V3Al3O8 [R-3m, #166]
functional: r²SCAN
calculated density: 4.41 g/cc
crystal binding energy relative to isolated atoms: 6.30 eV atom⁻¹
total DOS at the Fermi energy: 0.205 per eV per atom

TiLi3NaTeSe3(210) slab [P212121, #19]
functional: r²SCAN+rVV10
remark: perhaps lowered by a distortion
surface energy: 0.35 J/m2